First-principles data

(100)-oriented Si slab with a 2×1 reconstruction and every dimer atom singly terminated by Cl, recoil ejection of Cl from the surface, momentum imparted along the outward normal to the topmost atom, Cl, held to the surface by 1 Cl-Si bond, 1.18 nm² surface cell at 0 K / RPBE on r2SCAN geometries (remark: the same calculation in r2SCAN missed its lab check on differences between elements' cohesive energies) / energy required to fully detach neutral Cl without re-optimisation of any atomic positions 3.78 eV
β-Si3N4(10-10) with surface densities of 4.5 nm⁻² for NH2 and 4.5 nm⁻² for NH, recoil ejection of Si(NH2) from the surface, outward momentum normal to the surface imparted to the entire Si(NH2) moiety, attached via 3 Si–N bonds with its Si lying 2.23 Å beneath the topmost atom, 1.32 nm² simulation cell, 0 K / HSE06 on r2SCAN geometries (remark: not checked against measurements) / unrelaxed removal energy of neutral Si(NH2) (all atoms fixed) 12.78 eV
monolayer of MoS2, then modified (S replaced by O: 0.7 per nm²), recoil ejection of O from the surface, kick along the outward normal to the O atom, which has 3 O-Mo bonds to the surface and lies 0.54 Å below the highest atom, 1.40 nm² cell at 0 K / RPBE on r2SCAN geometries (remark: not checked against measurements) / energy required to fully detach neutral O without re-optimisation of any atomic positions 6.49 eV
clean Si0.5Ge0.5(100)-p(2×2) surface with buckled dimers, recoil ejection of Ge from the surface, kick 50° from the outward normal at a random open azimuth to the Ge atom, which has 2 Ge-Ge and 1 Ge-Si bonds to the surface and is outermost, 1.22 nm² cell at 0 K / DFT-r2SCAN (remark: not checked against measurements) / energy required to fully detach neutral Ge without re-optimisation of any atomic positions 5.47 eV
rearranged form of α-cristobalite SiO2(101) with NH2, recoil ejection of NH2 from the surface, kick along the outward normal to the group NH2 as a whole, which has 1 N-Si bond to the surface and whose N lies 0.89 Å below the highest atom, 1.63 nm² cell at 0 K / PBEsol on r2SCAN geometries (remark: not checked against measurements) / unrelaxed removal energy of neutral NH2 (all atoms fixed) 5.57 eV
TiN (100) (bare starting surface, added fluorine coverage 5.6 nm⁻²), recoil ejection of TiF from the surface, outward momentum normal to the surface imparted to the entire TiF moiety, attached via 5 Ti–N bonds with its Ti lying 1.79 Å beneath the topmost atom, 0.71 nm² simulation cell, 0 K / r2SCAN+rVV10 on r2SCAN geometries (remark: not checked against measurements) / unrelaxed removal energy of neutral TiF (all atoms fixed) 8.55 eV
copper (111) (clean starting surface, added chlorine coverage 1.5 nm⁻²), recoil ejection of CuCl from the surface, kick along the outward normal to the group CuCl as a whole with ligands that it shared with its neighbours, which has 9 Cu-Cu and 2 Cl-Cu bonds to the surface and whose Cu lies 1.84 Å below the highest atom, 0.66 nm² cell at 0 K / r2SCAN+rVV10 on r2SCAN geometries (remark: the same calculation in r2SCAN missed its lab check on differences between elements' cohesive energies) / unrelaxed removal energy of neutral CuCl (all atoms fixed) 5.31 eV
tungsten (110) (clean starting surface, added chlorine coverage 7.1 nm⁻²), recoil ejection of Cl from the surface, 0.85 nm² slab at 0 K, outermost Cl launched along the outward normal, 3 bonds to substrate W / DFT-r2SCAN (remark: this method missed its lab check on differences between elements' cohesive energies) / energy required to fully detach neutral Cl without re-optimisation of any atomic positions 4.01 eV